First-principles data

1. CaAlF₅(011) slab in P2₁/c, no. 14, terminated by a half layer of F, with F beneath, from the bulk band edges: HSE06 E_vac − E_CBM 1.3 eV
2. TbPt₄In(110) slab in F4̄3m, no. 216, TbPt₂In-terminated, with 2 Pt beneath: r2SCAN WF 3.8 eV